Computed values

When a Mo atom (in C8H24MoN4; bonded to 4 N, and to 2 O of the surface) of reacted Mo(NMe2)4 (inserted into a surface Si-O bond) on amorphous SiO2 with 4.1 F per nm² (coverage 0.69 per nm²) is calculated with r2SCAN+rVV10 (remark: one small patch, and a learned potential made the glass; the surface is metastable, as it has a lower form; other products may be lower), the shortest bond length Mo-N is 1.93 Å, the longest bond length Mo-N is 2.45 Å, the shortest bond length Mo-O (to the surface) is 2.14 Å, the longest bond length Mo-O (to the surface) is 2.57 Å and the height above the adsorbate-free surface's top heavy atom is 0.3 Å.